Within a mean-field microkinetic model on optB88-vdW//rev-vdW-DF2 (worse than guessing on published processes), PtSi deposition on the Si-terminated (011) face of PtSi (indexed with b < a < c) by thermal ALD with successive exposures to PtF6 and SiH2I2 (doses: 10 Pa for 2 s then 100 Pa for 10 s, with 5 s purges) (remark: this model missed its lab check; saturation is unsure, as dense layers rebuild the surface; no growth of PtSi; that may be false, as this functional puts deposition too far uphill) is found to have a net GPC (Pt, 100 °C) of 0.00 atoms/nm², a net GPC (Si, 100 °C) of 0.00 atoms/nm², a net GPC (Pt, 200 °C) of 0.00 atoms/nm² and a net GPC (Si, 200 °C) of 0.00 atoms/nm².